Computed values

* cubic Y2O3 [Ia-3], interstitial H next to interstitial O, charge +1, atom: Y with 7 O at 2.23 to 2.37 Å and 1 H at 2.35 Å, 2.3 Å from the defect: PBEsol ΔSCF on r²SCAN geometries (remark: such values missed their lab check, which had only other elements) Y 3d XPS chemical shift vs. the equivalent site in the defect-free crystal 0.43 eV, Y 3d binding energy minus its site-averaged value in the defect-free lattice 0.41 eV
* isolated system of one neutral aluminum atom and one neutral copper atom, lowest electronic state found, relative to the separate atoms: scalar-relativistic PBE0 (remark: not checked against measurements) energy relative to the separated atoms at R = 1.8 Å -0.261 eV, energy relative to the separated atoms at R = 2 Å -1.565 eV
* monoclinic (P21/c) HfO2 with Mn on 3.12% of the cation sites and compensating vacancies on 1.56% of the O sites, stress-free, one quasi-random Hf31MnO63 cell: HSE06 on r²SCAN+rVV10 geometries (remark: not checked against measurements) computed energy gap (counting any defect levels) 3.89 eV
* HF-assisted hydrolysis of the Si–F bond in Si(OH)F2-F in aqueous solution, 3 further explicit waters, etchant at 1 mol/L, associative path: ωB97M-V/SMD//B3LYP-D4 (remark: this method missed its lab check; in ωB97M-V/SMD it lies below a neighboring minimum, so is no barrier from that side) Gibbs free energy of the first transition state (Si-O bond formation) relative to the separated reactants at 25 °C 30.9 kJ mol⁻¹, ΔG(separated reactants → TS2) at 25 °C (H transfer) 11.6 kJ mol⁻¹
* AlN(0001) surface terminated by NH2 on three quarters of the top Al and by NH3 on the remaining quarter, tetraisopropoxohafnium adsorbed, 1.00 nm² cell, gas at 10 Pa: transition-state theory on HSE06-D3(BJ)//r²SCAN+rVV10 (remark: not checked against measurements; crowded by its periodic images; the polar slab has an unscreened field) log10 of the equilibrium site occupancy (fraction of sites) by the intact molecule at 250 °C, neglecting reactions -3.9
* organosilicate glass (SiCOH) with 25% of the bridging O atoms replaced by CH2 (Si32C16O48H32 supercell), reaction Si-O + H2O → Si-OH + H-O of one molecule with one Si-O bond, at one 1.64 Å bond picked as typical, with the attacked Si bonded to 2 O and 2 C, and the leaving O to 2 Si at an angle of 131° to the bond: r²SCAN on r²SCAN+rVV10 geometries (remark: not checked against measurements; the glass is a bond-switching model) energy of the pre-reaction complex relative to the gas-phase molecule and the bare glass -0.43 eV
* non-crystalline SiOCN with 11 atom % H (represented by Si40O40N18C10H14), reaction Si-N + HCl → Si-Cl + H-N of one molecule with one Si-N bond, at one 1.72 Å bond picked as typical, with the attacked Si bonded to 2 O and 2 N, and the leaving N to 3 Si at angles of 122° and 127° to the bond: PBE0-D3(BJ) on r²SCAN+rVV10 geometries (remark: not checked against measurements; the glass is a bond-switching model) energy of the pre-reaction complex relative to the gas-phase molecule and the bare glass 0.53 eV
* electron-impact fragmentation of SbF2 gas into the cation SbF⁺ and the atomic anion F⁻: ωB97M-V//ωB97X-D3(BJ) (remark: not checked against measurements) thermochemical onset at 0 K 9.74 eV
* otherwise H-covered Si(001)-2×1, reaction Cl* + H* → HCl(g) (recombinative desorption; both atoms leave one Si atom) with both atoms from the first of two neighbouring top atoms that aren't dimerised (SiH-Cl and GeH-H), 2.36 nm² cell: transition-state theory on ωB97M-V//r²SCAN+rVV10 (remark: r2SCAN+rVV10 missed its lab check on barriers) lg(k/s⁻¹) at 400 °C -7.8, lg(k/s⁻¹) at 600 °C -2.8, lg(k/s⁻¹) at 800 °C 0.4, lg(k/s⁻¹) at 1000 °C 2.5
* isolated system of one neutral bromine atom and one neutral gold atom, lowest electronic state found, relative to the separate atoms: scalar-relativistic ωB97M-V (remark: not checked against measurements) energy relative to the separated atoms at R = 0.35 Å 9448.9 eV, energy relative to the separated atoms at R = 0.4 Å 6513.1 eV, energy relative to the separated atoms at R = 0.45 Å 4594.9 eV, energy relative to the separated atoms at R = 0.5 Å 3268.8 eV, energy relative to the separated atoms at R = 0.6 Å 1731.9 eV, energy relative to the separated atoms at R = 0.7 Å 994.7 eV
* Ga2O3 (amorphous), Ga atom (neighbours O at 1.88, 1.90 and 1.92 Å; H at 1.71 Å; nearest metal Ga at 3.10 Å; 1.71 Å from the defect) at an O vacancy holding one H (charge 0; as H on metal; the missing O was bonded to 3 Ga; nearest metals Ga at 1.8 Å, Ga at 1.8 Å, Ga at 1.9 Å, Ga at 3.1 Å and Ga at 3.7 Å): HSE06 on r²SCAN geometries (remark: not checked against measurements; a learned potential made the glass; this method's Ga and In couplings were 30 to 70% too small in two measured radicals; the isotropic part lacks core polarization; this form is never the stable one in HSE06) isotropic hyperfine parameter for ⁶⁹Ga 231 MHz, smallest-magnitude principal component of the ⁶⁹Ga HFC tensor 210 MHz, ⁶⁹Ga hyperfine principal value (intermediate in magnitude) 213 MHz, largest-magnitude ⁶⁹Ga A-tensor principal component 269 MHz
* gaseous Mo(CH2CHCH2)4, 10 Pa in 100 Pa of N2: unimolecular rate theory on PBE0-D3(BJ) (remark: the same calculation in ωB97M-V missed its lab check on main-group rates) lg(k_upper / s⁻¹) at 100 °C, one-step unimolecular decomposition, sum over channels -3.6, lg(k_upper / s⁻¹) at 200 °C, one-step unimolecular decomposition, sum over channels 1.8, lg(k_upper / s⁻¹) at 300 °C, one-step unimolecular decomposition, sum over channels 5.1, lg(k_upper / s⁻¹) at 400 °C, one-step unimolecular decomposition, sum over channels 6.3, T at which k_uni,max = 0.01 s⁻¹ (upper bound, all one-step unimolecular decomposition channels) 125 °C